{"formula": "SnMoS4", "sg": "Imma", "case": "at 0.5 GPa", "xc": "WC", "DOS near EF (about ±0.4 eV) [states/eV per atom]": 0.485}
{"formula": "La3TiBi2O9", "sg": "Cmmm", "xc": "PBEsol", "DOS near EF (about ±0.4 eV) [states/eV per atom]": 0.642}
{"formula": "NiAuAg6In4", "sg": "Cm", "case": "+2% biaxial strain in the (010) plane", "xc": "LDA", "DOS near EF (about ±0.4 eV) [states/eV per atom]": 0.368}
{"formula": "TiN", "sg": "P63/mmc", "case": "on the lattice of MoN", "xc": "PBE", "DOS near EF (about ±0.4 eV) [states/eV per atom]": 0.629}
{"formula": "MnVO4", "sg": "Cmcm", "xc": "LDA", "DOS near EF (about ±0.4 eV) [states/eV per atom]": 0.425, "spin polarization ratio near the Fermi energy [%]": -72.43, "highest spin magnetic moment among all atomic sites [Bohr magnetons]": 1.934}
{"formula": "HfCoNiSi2", "sg": "Cmme", "xc": "AM05", "DOS near EF (about ±0.4 eV) [states/eV per atom]": 0.585}
{"formula": "Nb2WMoSi8", "sg": "Cmm2", "xc": "LDA", "DOS near EF (about ±0.4 eV) [states/eV per atom]": 0.267}
{"formula": "HfSiCSn", "sg": "P3m1", "xc": "PBE", "DOS near EF (about ±0.4 eV) [states/eV per atom]": 0.426}
{"formula": "Pd5Si6", "sg": "C2/c", "case": "at 6 GPa", "xc": "PBEsol", "DOS near EF (about ±0.4 eV) [states/eV per atom]": 0.304}
{"formula": "Co3Pd", "sg": "Imm2", "case": "spins ferromagnetic", "xc": "LDA (VWN)", "DOS near EF (about ±0.4 eV) [states/eV per atom]": 0.996, "spin polarization ratio near the Fermi energy [%]": -62.86, "highest spin magnetic moment among all atomic sites [Bohr magnetons]": 1.749}
{"formula": "InGa5NAs5", "sg": "P3m1", "xc": "PBE+D3", "DOS near EF (about ±0.4 eV) [states/eV per atom]": 0.083}
{"formula": "HfNb3O8", "sg": "C2/m", "xc": "PBEsol", "DOS near EF (about ±0.4 eV) [states/eV per atom]": 0.526}
{"formula": "Y5Sb3", "sg": "P63/mcm", "case": "+1% uniaxial strain along [1-100]", "xc": "LDA", "DOS near EF (about ±0.4 eV) [states/eV per atom]": 0.772}
{"formula": "Sn6S", "sg": "P-31c", "case": "+1% biaxial strain in the (0001) plane, other dimensions held", "xc": "vdW-DF", "DOS near EF (about ±0.4 eV) [states/eV per atom]": 0.513}
{"formula": "ZrOs2", "sg": "P63/mmc", "case": "+1.2% biaxial strain in the (0001) plane", "xc": "LAK", "DOS near EF (about ±0.4 eV) [states/eV per atom]": 0.859}
{"formula": "Ga2Al4N3Sb3", "sg": "P3m1", "case": "at 2 GPa", "xc": "LDA", "DOS near EF (about ±0.4 eV) [states/eV per atom]": 0.286}
{"formula": "NbMo3Te8", "sg": "P-6m2", "xc": "rev-vdW-DF2", "DOS near EF (about ±0.4 eV) [states/eV per atom]": 0.281}
{"formula": "face-centered cubic Ru", "xc": "PBEsol", "DOS near EF (about ±0.4 eV) [states/eV per atom]": 1.071}
{"formula": "W3SnS6Se2", "sg": "Pm", "case": "+2% biaxial strain in the (001) plane", "xc": "GFN1-xTB (tight binding)", "DOS near EF (about ±0.4 eV) [states/eV per atom]": 0.176}
{"formula": "HfTa3O8", "sg": "Pmmm", "case": "-4.5% uniaxial strain along [010]", "xc": "r2SCAN", "DOS near EF (about ±0.4 eV) [states/eV per atom]": 0.418, "energy difference ΔE with respect to the unstrained lattice [meV per atom]": 31.25, "uniaxial stress (+ tensile, − compressive) [GPa]": -18.55}
{"formula": "ordered HfTa0.5Nb0.5C2", "sg": "P4/mmm", "xc": "PBE", "DOS near EF (about ±0.4 eV) [states/eV per atom]": 0.266}
{"formula": "LiMg14Zr", "sg": "Amm2", "xc": "PBE", "DOS near EF (about ±0.4 eV) [states/eV per atom]": 0.501}
{"formula": "ordered NbWSe3.5Te0.5", "sg": "Cm", "case": "+3% biaxial strain in the (100) plane", "xc": "LDA", "remark": "doubtful", "DOS near EF (about ±0.4 eV) [states/eV per atom]": 0.459}
{"formula": "Na4Fe3ZnAs4", "sg": "Pmm2", "case": "+1% uniaxial strain along [100]", "xc": "WC", "DOS near EF (about ±0.4 eV) [states/eV per atom]": 0.653, "spin polarization ratio near the Fermi energy [%]": -30.84, "highest spin magnetic moment among all atomic sites [Bohr magnetons]": 2.437}
{"formula": "Co", "sg": "Fm-3m", "xc": "rSCAN", "remark": "doubtful", "DOS near EF (about ±0.4 eV) [states/eV per atom]": 2.134}
{"formula": "InGaSeTe", "sg": "Cm", "xc": "PBE+SOC", "DOS near EF (about ±0.4 eV) [states/eV per atom]": 0.397}
{"formula": "Ta2SnPbS4", "sg": "P-6m2", "xc": "PBE", "remark": "doubtful", "DOS near EF (about ±0.4 eV) [states/eV per atom]": 0.315}
{"formula": "Tm4CdHgS8", "sg": "F-43m", "xc": "LDA", "remark": "doubtful", "DOS near EF (about ±0.4 eV) [states/eV per atom]": 2.089, "spin polarization ratio near the Fermi energy [%]": -90.61}
{"formula": "WCrO6", "sg": "P4/nmm", "xc": "PBE", "DOS near EF (about ±0.4 eV) [states/eV per atom]": 0.126}
{"formula": "ordered In0.5Ga0.25Al0.25O", "sg": "P-31m", "case": "-1.5% biaxial strain in the (0001) plane", "xc": "PBE", "remark": "doubtful", "DOS near EF (about ±0.4 eV) [states/eV per atom]": 0.037}
{"formula": "NbReS2Te2", "sg": "Pmn21", "xc": "r2SCAN+D3(BJ)", "DOS near EF (about ±0.4 eV) [states/eV per atom]": 0.316}
{"formula": "Mo3VS8", "sg": "Imm2", "xc": "PBE+D3(BJ)", "DOS near EF (about ±0.4 eV) [states/eV per atom]": 0.244}